Simulation summary

At the DFT (r2SCAN) level, Mg14InBi (P-6m2) shows a 6p-projected electron count per Bi site in the occupied bands of 4.6 and an E_F-referenced center of mass of the occupied Bi 6p partial DOS of -3.42 eV. According to DFT (r2SCAN), BaY₂Si₃O₁₀ (P2₁/m, no. 11) has a 5p-projected electron count per Ba site in the occupied bands of 5.9, a normalized first moment of the occupied Ba 5p projected density of states about the VBM of -10.32 eV, a 4d-projected electron count per Y site in the occupied bands of 1.1, a normalized first moment of the occupied Y 4d projected density of states about the VBM of -2.76 eV, a 3p-projected electron count per Si site in the occupied bands of 0.9 and a normalized first moment of the occupied Si 3p projected density of states about the VBM of -3.96 eV. According to DFT (r2SCAN), Co₃Pt (Pmmm, no. 47) has a 3d-projected electron count per Co site in the occupied bands of 7.7, an E_F-referenced center of mass of the occupied Co 3d partial DOS of -2.96 eV, a 5d-projected electron count per Pt site in the occupied bands of 9.0 and an E_F-referenced center of mass of the occupied Pt 5d partial DOS of -3.98 eV. At the DFT (r2SCAN) level, CaAl₂Ge₂ (P3̄m1, no. 164) shows a 3p-projected electron count per Al site in the occupied bands of 1.9, an E_F-referenced center of mass of the occupied Al 3p partial DOS of -4.82 eV, a 4s-projected electron count per Ge site in the occupied bands of 1.4, an E_F-referenced center of mass of the occupied Ge 4s partial DOS of -8.84 eV, a 4p-projected electron count per Ge site in the occupied bands of 3.6 and an E_F-referenced center of mass of the occupied Ge 4p partial DOS of -2.92 eV. According to DFT (r2SCAN), TaAlGe (F222, no. 22) has a 5d-projected electron count per Ta site in the occupied bands of 4.3, an E_F-referenced center of mass of the occupied Ta 5d partial DOS of -2.06 eV, a 3p-projected electron count per Al site in the occupied bands of 2.1, an E_F-referenced center of mass of the occupied Al 3p partial DOS of -3.54 eV, a 4s-projected electron count per Ge site in the occupied bands of 1.3 and an E_F-referenced center of mass of the occupied Ge 4s partial DOS of -8.52 eV. According to DFT (r2SCAN), FePd4Zn3 (P4/mmm) has a 3d-projected electron count per Fe site in the occupied bands of 6.5, an E_F-referenced center of mass of the occupied Fe 3d partial DOS of -3.50 eV, a 4d-projected electron count per Pd site in the occupied bands of 9.5, an E_F-referenced center of mass of the occupied Pd 4d partial DOS of -3.37 eV, a 3d-projected electron count per Zn site in the occupied bands of 10 and an E_F-referenced center of mass of the occupied Zn 3d partial DOS of -7.48 eV. According to DFT (r2SCAN), YZnGe₂ (I4/mmm, no. 139) has a 4p-projected electron count per Ge site in the occupied bands of 3.0 and an E_F-referenced center of mass of the occupied Ge 4p partial DOS of -2.62 eV. According to DFT (r2SCAN), Ba₂CaPt₄Sn₃ (P4̄m2, no. 115) has a 5p-projected electron count per Ba site in the occupied bands of 6.0, an E_F-referenced center of mass of the occupied Ba 5p partial DOS of -13.61 eV, a 5d-projected electron count per Pt site in the occupied bands of 9.3, an E_F-referenced center of mass of the occupied Pt 5d partial DOS of -3.09 eV, a 5s-projected electron count per Sn site in the occupied bands of 1.6 and an E_F-referenced center of mass of the occupied Sn 5s partial DOS of -7.58 eV. According to r2SCAN+rVV10, Tl₅Sb₂Br₁₂ (C2/m, no. 12) has a 6s-projected electron count per Tl site in the occupied bands of 1.9, a normalized first moment of the occupied Tl 6s projected density of states about the VBM of -4.35 eV, a 6p-projected electron count per Tl site in the occupied bands of 0.9, a 5s-projected electron count per Sb site in the occupied bands of 2.0, a normalized first moment of the occupied Sb 5s projected density of states about the VBM of -8.56 eV and a 5p-projected electron count per Sb site in the occupied bands of 2.1. At the r2SCAN+rVV10 level, Ca₂Ge₂Bi (Cmmm, no. 65) shows a 6p-projected electron count per Bi site in the occupied bands of 3.9 and an E_F-referenced center of mass of the occupied Bi 6p partial DOS of -2.53 eV. At the DFT (r2SCAN) level, PdAg₄Au₄ (I4/mmm, no. 139) shows a 4d-projected electron count per Pd site in the occupied bands of 9.5, an E_F-referenced center of mass of the occupied Pd 4d partial DOS of -2.17 eV, a 4d-projected electron count per Ag site in the occupied bands of 9.9, an E_F-referenced center of mass of the occupied Ag 4d partial DOS of -4.56 eV, a 5d-projected electron count per Au site in the occupied bands of 9.8 and an E_F-referenced center of mass of the occupied Au 5d partial DOS of -4.21 eV. According to DFT (r2SCAN), Mg₂ZrIn (P4/mmm, no. 123) has a 4d-projected electron count per Zr site in the occupied bands of 3.6, an E_F-referenced center of mass of the occupied Zr 4d partial DOS of -1.36 eV, a 5s-projected electron count per In site in the occupied bands of 1.4, an E_F-referenced center of mass of the occupied In 5s partial DOS of -5.86 eV, a 5p-projected electron count per In site in the occupied bands of 3.0 and an E_F-referenced center of mass of the occupied In 5p partial DOS of -2.32 eV. At the r2SCAN+rVV10 level, Y₅GeSe₅ (C2/m, no. 12) shows a 4d-projected electron count per Y site in the occupied bands of 1.9, a 4s-projected electron count per Ge site in the occupied bands of 1.3, an E_F-referenced center of mass of the occupied Ge 4s partial DOS of -8.58 eV, a 4p-projected electron count per Ge site in the occupied bands of 3.3, an E_F-referenced center of mass of the occupied Ge 4p partial DOS of -2.01 eV and a 4p-projected electron count per Se site in the occupied bands of 4.7. At the r2SCAN+rVV10 level, RbAcSeS (R3m) shows a 4p-projected electron count per Rb site in the occupied bands of 6.0, a normalized first moment of the occupied Rb 4p projected density of states about the VBM of -10.10 eV, a 6d-projected electron count per Ac site in the occupied bands of 1.8, a 5f-projected electron count per Ac site in the occupied bands of 0.5, a normalized first moment of the occupied Ac 5f projected density of states about the VBM of -1.73 eV and a 4p-projected electron count per Se site in the occupied bands of 4.8. At the DFT (r2SCAN) level, Ba₂ZnGe₂ (C2/m, no. 12) shows a 4p-projected electron count per Ge site in the occupied bands of 3.8 and an E_F-referenced center of mass of the occupied Ge 4p partial DOS of -2.06 eV. According to DFT (r2SCAN), CsKBiF6 (P-31c) has a 5p-projected electron count per Cs site in the occupied bands of 6.0, a normalized first moment of the occupied Cs 5p projected density of states about the VBM of -6.28 eV, a 3p-projected electron count per K site in the occupied bands of 6.0, a normalized first moment of the occupied K 3p projected density of states about the VBM of -11.44 eV, a 6s-projected electron count per Bi site in the occupied bands of 1.5 and a normalized first moment of the occupied Bi 6s projected density of states about the VBM of -8.13 eV.